Simulation summary

In4GaN5 in R-3m, on the lattice of Sc4GaN5; DFT (r2SCAN); mean nearest-neighbour distance 2.209 Å; average nearest-neighbor distance at the 6-coordinate In site 2.246 Å